Calculated properties

crystal & space group & case & functional & d_NN(Ag–As) at q = 0 [angstrom] & magnitude of the Ag displacement from its lattice site for defect charge 0 [angstrom] & d_NN(Ag–As) at q = -1 [angstrom] & magnitude of the Ag displacement from its lattice site for defect charge -1 [angstrom] & d_NN(Ag–As) at q = -2 [angstrom] & magnitude of the Ag displacement from its lattice site for defect charge -2 [angstrom] \\
\hline
Al8As7Sb & F-43m & Ag_Al defect, ordered-alloy host, Wyckoff position 16e, coordinated by 4 As atoms (mean bond length 2.48 Å) & DD-RSH-CAM & 2.56 & 0.03 & 2.57 & 0.02 & 2.56 & 0.04 \\